Simulation summary

1. Pt4 Si4 Ti1 Zr2 in Immm, orthorhombic, -2.4% [010] uniaxial strain: r2SCAN+SOC computed E$_{g}$ 0.00 eV
2. InGaAlP3 in P3m1, on the lattice of InGaAlAs3: PBEsol wavenumber of the lowest-lying optical phonon at the Brillouin zone centre (negative if imaginary) 63.54 cm-1
3. scheelite-type SrZnF$_{4}$, biaxially strained by +1% in the (100) plane: PBEsol strong optical absorption onset E$_{onset}$ at 10 μm⁻¹ 6.159 eV, R(589 nm) 4.567 %, n(589 nm) 1.544, k at 589 nm 0.000, n(193 nm) 1.731, k at 193 nm 0.179 [lab value: unstrained SrZnF4 (I41/a): refractive index 1.455 (at 589 nm, mean index of uniaxial crystal)]
4. Hf1 Mn1 Pd6 in P4/mmm, tetragonal: LDA V/N 14.5 Å³/atom
5. Al1 Cr4 Pd1 S8 in F$\bar{4}$3m, cubic, FM configuration: r2SCAN V/N 17.9 Å³/atom
6. Al2 Co1 in I4/mmm, tetragonal: HSE06 heat of formation -0.26 eV per atom
7. Co2 Nb3 Ni1 Si3 in P3m1, trigonal, +2% [0001] uniaxial strain: SCAN R(589 nm) 49.11 %, n(589 nm) 4.815, k at 589 nm 2.008, n(193 nm) 1.515, k at 193 nm 2.613
8. pseudocubic Si$_{3}$P$_{4}$ in P$\bar{4}$3m, cubic: r2SCAN bulk modulus B$_{0}$ 79 GPa
9. C$_{24}$H$_{22}$N$_{2}$O$_{4}$ in P$\bar{1}$, triclinic: rVV10 reciprocal of the direction-averaged inverse hole effective mass 3.168 m_0
10. In3 N6 Sc2 Y1 in P3m1, trigonal: LDA computed lowest direct bandgap 1.654 eV
11. Nb1 S2 Se2 W1 in P$\bar{3}$m1, trigonal: LDA computed E$_{g}$ 0.00 eV
12. V4Mo3Ru in P4/mmm: r2SCAN a 3.040 angstrom, cell parameter along the c axis 12.22 angstrom, crystal density 8.712 g/cm^3, average nearest-neighbor distance 2.635 angstrom